At the HSE06 level, NbV2S6 [R-3] (remark: doubtful: it includes the strain energy of another functional's geometry) shows a formation enthalpy of -1.04 eV atom⁻¹. According to r²SCAN, Ga$_{2}$B$_{4}$As$_{3}$Sb$_{3}$ [P3m1] ((0001)-plane biaxial strain: -1%) has a calculated bandgap of 0.48 eV. According to PBEsol, Al2Te3 [Cc] has a mean clamped-ion dielectric constant of 8.775 and a static refractive index n(0) averaged over directions of 2.962. At the r²SCAN level, In$_{5}$As$_{3}$SO$_{2}$ [Pmm2] (ε_[100] = -0.8%, uniaxial) shows a maximum first-shell bond length around arsenic of 2.660 Å and a mean transverse strain ε$_{trans}$ of 0.248 %. According to AM05, NiCoO$_{2}$ [R-3m] has an electronic DOS in a window of about ±0.2 eV centered on the Fermi energy of 0.593 states/eV per atom and a mean Fermi velocity ⟨v$_{F}$⟩ of 2.016 10⁵ m/s. According to PET-OMat-S (machine-learned potential), ordered In$_{0.5}$Ga$_{0.5}$P$_{0.5}$As$_{0.5}$ [Pmc2$_{1}$] has a volume per atom of 25.0 A^3/atom. According to PBEsol, pyrite-type nickel diarsenide has an electronic DOS in a window of about ±0.4 eV centered on the Fermi energy of 0.278 states/eV per atom. According to SevenNet-0 (machine-learned potential), BeCu$_{2}$SnS$_{4}$ [I-4] has a formation enthalpy of -0.53 eV atom⁻¹.